First-principles data

## AgAlSiO4 (I-4)
r²SCAN results
dE_g/dP: -5.2 meV/GPa
calculated slope of E_g versus the natural logarithm of volume: 0.46 eV
calculated slope of the minimum direct gap vs. ln(V/V_0): -0.52 eV
bulk modulus under hydrostatic loading: 87.4 GPa